Computed values

N2H4(ads) on Mo(110) precovered with cyclopentadienyl (Cp) groups at 2.3 per nm², 1.75 nm² cell by optB88-vdW//rev-vdW-DF2 (remark: the same calculation in rev-vdW-DF2 missed its lab check on clean surfaces; the clean surface's cell may differ in width) → change in adsorption energy relative to the clean surface (positive = weaker binding) 0.44 eV
CH3OH adsorbed on Ru(0001) precovered with 1.3 (EtCp) per nm², 1.59 nm² cell by r2SCAN+rVV10//rev-vdW-DF2 (remark: the same calculation in rev-vdW-DF2 missed its lab check on clean surfaces; the clean surface's cell may differ in width) → change in adsorption energy relative to the clean surface (positive = weaker binding) 0.12 eV